Calculated properties

Crystal, Space group, Theory, Calculated band gap by G0W0 [eV]
BaGe(BO3)2, "R-3, #148", G0W0@r2SCAN, 7.41